ZrTe2 [P-3m1] (+0.75% biaxial strain in the (0001) plane) was studied in r2SCAN, where its density of states within about 0.2 eV of the Fermi level equals 0.260 states/eV per atom and its mean Fermi velocity equals 4.892 10⁵ m/s.

Na2F3 [R-3c, No. 167] was studied in optB88-vdW, where its density of states within about 0.2 eV of the Fermi level equals 1.845 states/eV per atom.